Computed values

[r2SCAN+rVV10] Bi2F12Hg (P-1): formation energy from the elements = -1.94 eV/atom
[r2SCAN+rVV10] Rb2Sc2PaSe6 (C2/m): formation energy from the elements = -1.81 eV/atom
[r2SCAN] CdGa4MnS8 (P-4): closest Ga–S contact distance = 2.28 angstrom, closest Mn–S contact distance = 2.44 angstrom, closest Cd–S contact distance = 2.53 angstrom
[r2SCAN] AgCa2Rh (P4/mmm): Drude plasma energy ħΩ_p = 4.22 eV, Fermi velocity vF (rms) = 6.78 ×10⁵ m/s, λ × ρ0 = 19.9 ×10⁻¹⁶ Ω m², ħω_p,min = 4.22 eV, maximum plasma frequency = 4.23 eV, ρ × λ (best axis) = 19.0 ×10⁻¹⁶ Ω m²